Computed values

Crystal, Symmetry, System, Functional, Remark, Result
third transition state of the Si-Ge bond rupture mechanism in the wet etching of SiGe by aqueous HF2⁻ (cluster model SiH2(GeH3)-GeH3), -, "3 further explicit waters, etchant at 1 mol/L, associative path; at this point: Si-F forms and H transfer", B3LYP-D4/C-PCM, -, Si–Ge(leaving group) distance 4.186 angstrom; imag. freq. (abs. value) 140 cm-1; Si-F distance (forming bond) 2.389 angstrom; attack angle relative to the bond to the leaving group 100 deg
amorphous Ga-Zn oxide (Ga:Zn = 5:1), -, "O atom (bonded to 2 Ga and 1 Zn; 2.53 Å from the defect) at an O vacancy (charge 0; the missing O was bonded to 2 Ga and 1 Zn; nearest metals Ga at 1.6 Å, Ga at 1.8 Å, Zn at 2.5 Å, Ga at 3.0 Å and Ga at 3.3 Å)", r²SCAN, not checked against measurements; a learned potential made the glass; with the core hole its sign may differ, initial-state oxygen 1s core-electron binding energy minus its mean value in the film without defects 0.32 eV; initial-state ΔBE(O 1s) vs. the same atom without the defect 0.38 eV
gas-phase dissociative ionization e⁻ + Ir(hfac)(CO)2 → Ir(hfac)(CO) + CO⁺ + 2 e⁻, -, hfac: hexafluoroacetylacetonato, r2SCAN-D4//ωB97X-D3(BJ), not checked against measurements, "Eth (thermochemical, 0 K) 17.06 eV"
MgCp2 adsorbed on α-cristobalite SiO2(101) with 4.9 Si-CH3 per nm², -, "coverage 0.61 per nm², intact", r2SCAN+rVV10, -, net atoms-in-molecules (Bader) charge on the adsorbate 0.02 e; change in vacuum level on adsorption 0.01 eV
the reaction SiF3CH3* → CH3* + SiF3* on Si-terminated tetragonal WSi2(112), -, -, r2SCAN+rVV10//rev-vdW-DF2, the same calculation in rev-vdW-DF2 missed its lab check, Ea from the adsorbed reactant 1.56 eV; transition-state energy referenced to the vapour-phase reactant 1.22 eV
prereaction complex for gas-phase formation of In(HCOO)Cl2 and HCl from InCl3 and HCOOH by protonolysis, -, singlet, r2SCAN-D4//ωB97X-D3(BJ), not checked against measurements, "H_rel (298 K, separated reactants as zero) -101.2 kJ/mol"
the gas-phase reaction Al(C2H5)2Cl → Al(C2H5)(CH2)Cl + CH3, -, -, rev-vdW-DF2//PBE0-D3(BJ), not checked against measurements, ΔH_298K of reaction 342.7 kJ/mol
dissociative electron attachment to gas-phase IO yielding I⁻ and O, -, -, ωB97M-V//ωB97X-D3(BJ), not checked against measurements, "Eth (thermochemical, 0 K) -0.77 eV"
ScRh3B, Pm-3m, -, r2SCAN + Boltzmann transport with electron-phonon scattering, this method missed its lab check on Hall coefficients for a constant mean free path, ordinary Hall coefficient for ωcτ ≪ 1 at 295 K (RH < 0 for electrons) 3.97 ×10⁻¹⁰ m³/C; Hall mobility limited by electron-phonon scattering at T = 295 K 15 cm²/Vs
MgO, -, "Li incorporated on the Mg sublattice adjacent to a H interstitial, in its lowest form at each charge", r²SCAN, not checked against measurements, "relaxation volume of the defect with charge 0 2.0 Å^3; min. slope of formation energy vs. (001) biaxial tensile strain across orientational variants of the defect, charge 0 -38 meV/%; upper bound over defect orientations of the formation energy change per unit tensile biaxial strain in the (001) plane, defect charge 0 -22 meV/%; strain sensitivity of the defect formation energy under [110] uniaxial tensile stress, signed minimum over orientations (q = 0) -53 meV/%; highest slope of formation energy vs. tensile strain among defect orientations, uniaxial stress along [110], charge 0 17 meV/%"
SiH3N(C(CH3)(NCH(CH3)2))(CH(CH3)2)/NiSi2(111) (Si-terminated), -, -, r2SCAN+rVV10//rev-vdW-DF2, the same calculation in rev-vdW-DF2 missed its lab check, "adsorption energy (negative values indicate binding) -0.68 eV; energy of formation from CH4(g), NH3(g), SiH4(g) and H2(g) 6.72 eV"
amorphous InGaZnO4, -, "O atom (bonded to 2 In, 1 Ga and 1 Zn; 3.01 Å from the defect) at interstitial H (charge +1; as a hydroxyl; nearest metals Zn at 2.5 Å, Ga at 2.5 Å, In at 2.6 Å, Zn at 2.6 Å and In at 2.9 Å)", LAK on r2SCAN geometries, such values missed their lab check; a learned potential made the glass; includes a lasting rearrangement of the glass, C_Q(¹⁷O) -2.34 MHz
argutite (GeO2), -, "Cl incorporated on the O sublattice, charge +1, no free-carrier scattering, 1e20 defects/cm³", r2SCAN + T-matrix and Boltzmann transport, "this method missed its lab check on dopants that give free carriers; the defect's scattering is probably a little low; rough, as an atom is too loosely held to be harmonic", in-plane (⊥ c) lattice thermal conductivity at 300 K 35.3 W/(m K); phonon thermal conductivity parallel to the c-axis at T = 300 K 57.8 W/(m K)
gas-phase dissociation Ge(OH)(Me-amd) → Ge(OH) + Me-amd, -, "Me-amd: N,N'-dimethylacetamidinato", PBE0-D3(BJ)//ωB97X-D3(BJ), not checked against measurements, bond dissociation energy at 0 K 3.60 eV
beta-Ga2O3, C2/m, "vacancy of Ga, on the Ga site with 4 O neighbours at a mean 1.84 Å, net spin 2 μB at charge -1 and 1 μB at charge -2, in a metastable form at charge -1", DD-r2SCAN, one charge is never the lowest (negative U), transition level ε(−/2−) measured from the VBM 2.32 eV; transition level ε(−/2−) measured down from the CBM 3.22 eV
amorphous HfO2 surface carrying 6.7 × 10¹⁴ OH/cm², -, "band of the bend of OH bonded to two Hf (the 4th highest in wavenumber of 5 such; 2 modes per cell), 1.2 nm² cell", PBEsol, "such values missed their lab check in r2SCAN+rVV10; one small patch, and a learned potential made the glass", intensity-weighted band center in the harmonic approximation 716 cm-1